Compound, Symmetry, Method, Average volume per atom [Å3/atom]
ScHf2VC4, P2/m, PET-OMAD-S (machine-learned potential), 11.2
La2PdPtAl2N2, P21/m, r²SCAN, 17.5